compound & symmetry & method & K$_{0}$ [GPa] \\
\hline
YScO2(O2) & Cm & r2SCAN & 172 \\